According to GGA-PBEsol, Mn3Fe9Co2Ni in Cm, No. 8 (remark: doubtful) has an average distance between Ni and its 12 nearest neighbours of 2.444 angstrom and an average distance between Co and its 12 nearest neighbours of 2.440 angstrom.
At the r²SCAN level, Mo2Rh4CoNi in Ima2, No. 46 shows an average distance between Ni and its 12 nearest neighbours of 2.656 angstrom.
According to r²SCAN, WNi3Ru in Cm, No. 8 has an average distance between Ni and its 12 nearest neighbours of 2.579 angstrom and an average distance between Ru and its 12 nearest neighbours of 2.586 angstrom.
According to r²SCAN, TiNi3Al6 in Amm2, No. 38 has an average distance between Ni and its 12 nearest neighbours of 2.629 angstrom.
According to GGA-PBEsol, NiPd7Cu2 in Amm2, No. 38 has an average distance between Ni and its 12 nearest neighbours of 2.687 angstrom.
According to r²SCAN, Fe3Pt6MnNi2 in C2/m, No. 12 (remark: not the ground state) has an average distance between Ni and its 12 nearest neighbours of 2.692 angstrom and an average distance between Mn and its 12 nearest neighbours of 2.718 angstrom.
At the r²SCAN level, Cu2NiIn in Cmcm, No. 63 shows an average distance between Ni and its 12 nearest neighbours of 2.656 angstrom.
According to r²SCAN, Ru5Ni5IrCo in Imm2 has an average distance between Ni and its 12 nearest neighbours of 2.586 angstrom.